## tetragonal CoPtNi2Al2 (P4mm), (110) surface plane, 8.0 Å slab
SOGGA results
WF: 4.9 eV

## tetragonal Rh5Pt2 (I4/mmm), (100) surface plane, 5.4 Å slab
DFT (r2SCAN) results
remark: doubtful: the cells may differ in a second way, such as a distortion that only some of them made, so their differences needn't come from the stated change
WF: 5.1 eV

## VTe5, point defect Br(Te) (6-fold site) in a sheet, 1/30 substitution
DFT (LDA) results
WF: 4.6 eV

## tetragonal TaMoN (P4/nmm), (101) surface plane, 5.7 Å slab
DFT (r2SCAN) results
WF: 4.5 eV